DFT results

| Crystal | Symmetry | System | Method | Remark | Result |
|---|---|---|---|---|---|
| MgCdHg3S5 | Imm2 | - | PBEsol | - | lowest q = 0 optical phonon frequency ν_opt (minus sign if imaginary) 24.48 cm-1 |
| cuprite copper(I) oxide | - | +4.5% biaxial strain in the (001) plane | r2SCAN | doubtful | lowest q = 0 optical phonon frequency ν_opt (minus sign if imaginary) 59.01 cm-1 |
| ordered Cd0.5Zn0.5Se | P3m1, trigonal | - | r2SCAN | - | lowest q = 0 optical phonon frequency ν_opt (minus sign if imaginary) 42.18 cm-1 |
| MgInAlO4 | R3m, rhombohedral | at 3 GPa | PBE | - | lowest q = 0 optical phonon frequency ν_opt (minus sign if imaginary) 117.8 cm-1; direction-averaged optical dielectric constant 3.605; isotropically averaged refractive index n(λ → ∞) 1.899; birefringence (n_e − n_o) -0.090 |
| wurtzite aluminum arsenide | - | +0.75% uniaxial strain along [1-100] | CHGNet 0.3.0 (machine-learned potential) | - | lowest q = 0 optical phonon frequency ν_opt (minus sign if imaginary) 47.14 cm-1 |
| tantalum(IV) sulfide | P-3m1, trigonal | on the lattice of HfS2 | r²SCAN+rVV10 | - | lowest q = 0 optical phonon frequency ν_opt (minus sign if imaginary) 118.0 cm-1 |
| Pd5NiGeSi2 | Amm2, orthorhombic | - | PET-OMat-S (machine-learned potential) | - | lowest q = 0 optical phonon frequency ν_opt (minus sign if imaginary) 38.06 cm-1 |
| Zr6CN5 | P-3m1, trigonal | - | PET-MAD-S 1.6 (machine-learned potential) | - | lowest q = 0 optical phonon frequency ν_opt (minus sign if imaginary) 89.23 cm-1 |
| BiTaSe4 | C2/c, monoclinic | - | PET-MAD-S 1.6 (machine-learned potential) | doubtful: it relaxed to a cell whose proportions differ from the given one's by over 8% | lowest q = 0 optical phonon frequency ν_opt (minus sign if imaginary) 31.28 cm-1 |
| L12 MgAg3 | - | +1.5% biaxial strain in the (001) plane, other dimensions held | EAM (force field) | - | lowest q = 0 optical phonon frequency ν_opt (minus sign if imaginary) 93.11 cm-1 |
| ordered Cd0.2Hg0.8S0.2Se0.8 | Imm2, orthorhombic | - | PET-MAD-S 1.6 (machine-learned potential) | - | lowest q = 0 optical phonon frequency ν_opt (minus sign if imaginary) 18.70 cm-1 |
| ZrCoBi | F-43m | -0.5% uniaxial strain along [001] | PBEsol | - | lowest q = 0 optical phonon frequency ν_opt (minus sign if imaginary) 178.1 cm-1; direction-averaged optical dielectric constant 20.06; isotropically averaged refractive index n(λ → ∞) 4.479 |